With r2SCAN + dilute-defect thermodynamics, we obtain for Zr on the Al site (ZrAl) in AlZr [No. 63] (remark: not checked against measurements; uses lower magnetic states in which it wasn't relaxed) an effective (Arrhenius) formation energy at 300 °C (stoichiometric crystal) of 1.37 eV, an effective (Arrhenius) formation energy at 300 °C (0.2 at.% excess Al) of 2.74 eV and an effective (Arrhenius) formation energy at 300 °C (0.2 at.% excess Zr) of 0.00 eV.